Simulation summary

| crystal | space group | theory | hole conductivity effective mass (directional harmonic mean) [m₀] |
|---|---|---|---|
| tetragonal Al2SSe2 | I41md, tetragonal | DFT (LDA) | 0.454 |